{"compound": "AlGePN4", "space_group": "I2_12_12_1", "method": "Slack's formula on r2SCAN's elastic constants", "lattice thermal conductivity estimated with the Slack equation at 300 K [W/mK]": 21.7}